gaseous RuH(chd)(OH)(CO)2, chd: 1,3-cyclohexadiene by ωB97X-V (remark: a species has a lower, rearranged form) → dipole moment 2.15 D
gas-phase dissociative electron attachment e⁻ + MoCpBr → MoBr + Cp⁻ by CCSD(T)//ωB97X-D3(BJ) (remark: not checked against measurements) → 0 K thermochemical threshold energy 2.18 eV
uncharged 180° domain wall in a CuInP2S6-type monolayer of CuInP2S6, at +2% biaxial strain, started between two rows of mobile ions, two walls per 4 cells by LDA (remark: not checked against measurements; the wall may be at a saddle, and functionals differ widely) → DW energy EDW (negative if the striped state is preferred) -7.88 meV/Å, wall width (from the steepest gradient between rows) 5.3 Å, ratio of the peak polar displacement between domain walls to that of the monodomain layer 1.02
gas-phase reaction Co(MeCp)(chd) + H2 → CoH(chd) + MeCpH, chd: 1,3-cyclohexadiene by PBE0-D3(BJ) (remark: not checked against measurements; the products need a change of spin; oxidative addition wasn't searched) → HTS − ΣH(separated reactants) at 298 K, one step 192.5 kJ mol⁻¹, Eyring activation entropy of one step at 298 K and 1 bar, with separated reactants as reference -119 J/(mol K)
interstitial F in amorphous In-Zn oxide (In:Zn = 2:1), at a site where it rests at charge -1 as a fluoride ion, with F bonded to In at 2.13 Å, Zn at 2.25 Å, Zn at 2.30 Å, Fermi level at the conduction band minimum, against ½F2 by HSE06 (remark: a learned potential made the glass; not checked against measurements; one site in one model) → energy of formation for charge state -1 -2.89 eV
HF-promoted Si–N hydrolysis of the silicon nitride model cluster Si(NH2)2F-NHSiH3 in water, 3 additional explicit water molecules, 1 M etchant, associative mechanism by LC-ωPBE-D3(BJ)/SMD//B3LYP-D4 (remark: this method missed its lab check) → ΔG(INT6) vs. separated reactants (adduct, 25 °C) -63.6 kJ mol⁻¹, Gibbs energy of the seventh transition state relative to the separated reactants (Si-N breaks, 25 °C) -42.9 kJ/mol, ΔG(separated reactants → product complex) at 25 °C -78.6 kJ mol⁻¹
C overlayer of adatoms on Si-terminated NiSi2(111), simulation cell of 1.15 nm² in the surface plane by RPBE//rev-vdW-DF2 (remark: not checked against measurements; the surface itself rearranges; lies above a mixture of thinner and denser layers in rev-vdW-DF2) → E_f per adsorbate at 3.5 nm⁻² (average, referenced to CH4(g) and H2(g)) 3.21 eV
a-InGaZnO4, Zn atom (bonded to 5 O; to 4 O without the defect; 3.18 Å from the defect) at interstitial H (charge +1; as a hydroxyl; nearest metals Zn at 2.2 Å, In at 2.6 Å, Ga at 2.7 Å, In at 2.8 Å and Ga at 2.9 Å) by r²SCAN (remark: not checked against measurements; a learned potential made the glass; without the cell's charged background, about 0.2 eV higher per unit of positive charge; with the core hole its sign may differ) → initial-state Zn 1s core-level shift (CLS) from the mean Zn binding energy in the defect-free film 0.20 eV, Zn 1s BE shift (initial state only, same atom, defective minus pristine) -0.07 eV
Ta at the coincidence interface of Ru(0001) with Ti-terminated TiN(111), one solute atom per 1.01 nm², matched at 16:13 surface cells, rotated by 13.9°, TiN strained by 0.3% and 0.3% by RPBE (remark: the same calculation in r2SCAN missed its lab check; an idealized interface, with no sites tried inside the TiN; the conductor would break within itself first) → solute-induced change in the work of separation per solute atom in the Rice-Wang model, solute on the Ru side after fracture (negative = embrittling) -0.31 eV
NO on the Si-terminated IrSi(011) surface (axes b < a < c) by RPBE//rev-vdW-DF2 (remark: the same calculation in rev-vdW-DF2 missed its lab check on binding energies) → Gibbs adsorption energy within the harmonic approximation at 200 °C and 10 Pa 0.32 eV, Gibbs adsorption energy within the harmonic approximation at 300 °C and 10 Pa 0.58 eV, Gibbs adsorption energy within the harmonic approximation at 400 °C and 10 Pa 0.84 eV
HCl/Si(100) at a coverage of 6.8 HCl per nm², starting from the clean p(2×2) buckled-dimer surface, removal of one surface atom as SiCl2(g), lateral cell area of 1.18 nm² by rev-vdW-DF2//r2SCAN+rVV10 (remark: not checked against measurements; a rebuilt layer, which a real surface needn't reach; an upper bound) → lowest-energy removal cost among the sites examined, any ligands taken off the surface 1.62 eV
monoclinic ZrO2 (space group P21/c), N on O's site next to interstitial H, charge -1, spin 1/2, on the O site with 3 Zr at a mean 2.09 Å, about C1 symmetry, nucleus: Zr with 7 O at 2.05 to 2.30 Å, 5.77 Å from the atom with the most spin by r2SCAN on HSE06 geometries (remark: not checked against measurements; this charge is never the stable one) → CQ(⁹¹Zr) -24.5 MHz
vacancy-compensated Dy-doped ZrO2 (monoclinic, P21/c) with 12.5% Dy on cation sites and 3.12% vacancies on O sites, fully relaxed, single Zr28Dy4O62 SQS by LDA (remark: not checked against measurements; a more distorted form of the stress-free polar phase is lower) → total energy relative to the ferroelectric orthorhombic phase (Pca21) -30.1 meV per formula unit
amorphous In-Ga-Zn oxide (In:Ga:Zn = 1:3:2), Zn atom (neighbours O at 1.88, 2.02 and 2.27 Å; H at 1.57 Å; nearest metal Zn at 3.11 Å; 1.57 Å from the defect) at an O vacancy holding two H (charge 0; as two H on metals; the missing O was bonded to 1 Ga and 3 Zn; nearest metals Ga at 1.8 Å, Zn at 2.0 Å, Zn at 2.2 Å, Zn at 2.2 Å and Ga at 3.0 Å) by r2SCAN ΔSCF (remark: not checked against measurements; a learned potential made the glass) → Zn 2p core-level binding energy shift relative to the Zn average in the defect-free film 0.23 eV
amorphous In-Zn oxide (In:Zn = 1:5), metal with a share of the trapped electrons at interstitial H (charge -1; with two electrons trapped on metals) by HSE06 ΔSCF on r2SCAN geometries (remark: not checked against measurements; a learned potential made the glass; without the cell's charged background, about 0.2 eV higher per unit of positive charge; most sites may ionize in a larger cell; some sites include a lasting rearrangement of the glass; most sites are probably less stable than at charge +1) → In 3d ⟨ΔEb⟩ over 5 In sites (zero at the mean In binding energy of the film without defects) -0.63 eV, In 3d binding energy minus its mean value in the defect-free film (minimum over 5 In sites) -1.01 eV, highest indium 3d binding-energy shift among the 5 sites occupied by indium, with that element's mean in the defect-free film taken as zero -0.28 eV, Zn 2p ⟨ΔEb⟩ over 10 Zn sites (zero at the mean Zn binding energy of the film without defects) -0.13 eV, Zn 2p binding energy minus its mean value in the defect-free film (minimum over 10 Zn sites) -0.62 eV, highest zinc 2p binding-energy shift among the 10 sites occupied by zinc, with that element's mean in the defect-free film taken as zero 0.50 eV
surface step NH3* + O* → NH2* + OH* on an Ru(0001) slab carrying 7.9 preadsorbed O atoms per nm², simulation cell of 1.02 nm² in the surface plane by harmonic transition-state theory on rev-vdW-DF2 (remark: this method missed its lab check on clean surfaces' barriers; a lower minimum lies just before the saddle; no saddle was found on the path) → lg(kf/s⁻¹) at 200 °C, site-normalised, unit coverages 3.1, lg(kf/s⁻¹) at 300 °C, site-normalised, unit coverages 5.2, lg(kf/s⁻¹) at 400 °C, site-normalised, unit coverages 6.6